Simulation summary

crystal	space group	functional	remark	ΔE_mix vs. P-6m2 IrCo3 and P-6m2 RhCo3 [meV per atom]
Co9Rh2Ir	P-62m	revPBE	doubtful: it includes the strain energy of another functional's geometry	-2.863